α-cristobalite SiO2(101) with mixed OSiMe3/OH termination (2.4 and 2.4 nm⁻², respectively), etch step (*O)Si(CH3)3 + SF4(g) → (*O)SiF(CH3)2 + CH3(SF3)(g) (SF4 replacing CH3), 1.63 nm² slab cell by r2SCAN+rVV10 -> interatomic Si-F distance in the activated complex (bond made by the reaction) 1.85 Å, interatomic C-S distance in the activated complex (bond made by the reaction) 2.24 Å, fluorine-sulfur distance in the transition-state geometry, for the bond that breaks 2.13 Å, silicon-carbon distance in the transition-state geometry, for the bond that breaks 2.22 Å, lower bound on the imaginary-mode wavenumber of the transition state 299 cm⁻¹
(2×1)-reconstructed Si(100) carrying one H on every dimer atom, etch step (*Si)2(*SiH)SiH + HF(g) → (*Si)2SiHF + *SiH2 (HF breaking the Si-Si dimer bond), 1.18 nm² slab cell by r2SCAN+rVV10 -> interatomic Si-F distance in the activated complex (bond made by the reaction) 2.06 Å, interatomic Si-H distance in the activated complex (bond made by the reaction) 2.00 Å, fluorine-hydrogen distance in the transition-state geometry, for the bond that breaks 1.03 Å, Si–Si distance at the saddle point, bond broken by the reaction 3.00 Å, lower bound on the imaginary-mode wavenumber of the transition state 382 cm⁻¹
β-Si3N4(0001) with a mixed termination of 6.0 NH2 nm⁻² and 6.0 NH nm⁻², etch step (*N)2(*NH)SiBr + HF(g) → (*N)2(*NH)SiF + HBr(g) (HF replacing Br), A_cell = 1.50 nm² by r2SCAN+rVV10 -> Si-F distance at the transition state (a bond that the reaction forms) 2.73 Å, Br-H distance at the transition state (a bond that the reaction forms) 1.97 Å, fluorine–hydrogen separation in the transition state for the bond that breaks 0.98 Å, silicon–bromine separation in the transition state for the bond that breaks 3.88 Å